{"formula": "H-Si(111) with one Si-H bond on each topmost Si atom", "case": "recoil ejection of SiH from the surface, kick 50° from the outward normal at a random open azimuth to the group SiH as a whole, which has 3 Si-Si bonds to the surface and whose Si lies 1.50 Å below the highest atom, 1.15 nm² cell at 0 K, one trajectory after a recoil of 10.3 eV", "xc": "r2SCAN molecular dynamics", "kinetic energy of SiH along the surface normal at t = 9.97 fs [eV]": 3.72, "kinetic energy of SiH along the surface normal at t = 21.55 fs [eV]": 2.54, "kinetic energy of SiH along the surface normal at t = 34.84 fs [eV]": 1.46, "kinetic energy of SiH along the surface normal at t = 53.13 fs [eV]": 0.95, "kinetic energy of SiH along the surface normal at t = 72.89 fs [eV]": 0.97, "kinetic energy of SiH along the surface normal at t = 92.88 fs [eV]": 0.80}